| Compound | Space group | Theory | Remark | Result |
|---|---|---|---|---|
| MnCoP2 | Pmc21 | r²SCAN | - | atomic volume 12 Å^3/atom |
| Pb₃SnTe₄ | P4/mmm, #123 | HSE | without spin-orbit coupling | calculated band gap 0.7 eV |